Computed values

| Crystal | Space group | Case | Theory | E_strain [meV/atom] | Average in-plane stress (σ_xx + σ_yy)/2 (tensile > 0) [GPa] |
|---|---|---|---|---|---|
| moganite (SiO2) | C2/c, No. 15 | +0.5% equibiaxial strain in (010) | MACE-MPA-0 (machine-learned potential) | 0.203 | 0.494 |